According to PBEsol, trigonal Ga$_2$NAs in #156 ((0001) plane strained biaxially by -1%) has a cell volume per atom of 16.4 Å³/atom.
At the r²SCAN level, monoclinic AuGeTe$_4$ in #12 ((010) plane strained biaxially by -1.2%) shows a cell volume per atom of 26.7 Å³/atom.
According to r²SCAN, Mg4PtCu in I422 has a cell volume per atom of 18.1 Å³/atom.
At the r²SCAN level, rhombohedral LiYSSe in #160 shows a ΔH$_f$ of -2.06 eV atom⁻¹.
According to AM05, orthorhombic KScZr$_2$O$_6$ in #44 has a harmonic mean of the directional hole effective masses of 1.231 mₑ.
At the rev-vdW-DF2 level, orthorhombic HfPt$_5$ in #65 (remark: doubtful: it includes the strain energy of another functional's geometry) shows a ΔH$_f$ of -0.76 eV atom⁻¹.
At the MS2 level, tetragonal PtGaSi in #129 (remark: doubtful: it includes the strain energy of another functional's geometry) shows a ΔH$_f$ of -0.45 eV atom⁻¹.
At the HSE06 level, monoclinic Cd$_3$Nb$_2$O$_8$ in #12 shows a calculated E$_{gap}$ of 4.58 eV.
At the PET-OMAD-S (machine-learned potential) level, hexagonal Zr$_3$Ti$_3$Zn$_2$Si in #189 shows a cell volume per atom of 17.6 Å³/atom.
According to r2SCAN+rVV10, rhombohedral Cd$_2$Ni$_3$Si in #166 (using the Mg$_2$Ni$_3$Si cell parameters) has an electronic density of states near the Fermi level (within about 0.2 eV) of 0.376 states/eV per atom.
According to MACE-MPA-0 (machine-learned potential), rhombohedral Ca$_2$Co$_3$Ag in #166 has a ΔH$_f$ of 0.09 eV atom⁻¹.
At the PET-OMAD-S (machine-learned potential) level, rhombohedral BeHg$_6$Te$_7$ in #160 shows a ΔH$_f$ of -0.12 eV atom⁻¹.